{"compound": "Nb-V-Pd compound Nb6VPd", "space_group": "I4/mmm", "method": "PBEsol", "density of states within about 0.4 eV of the Fermi level [states/eV per atom]": 1.020}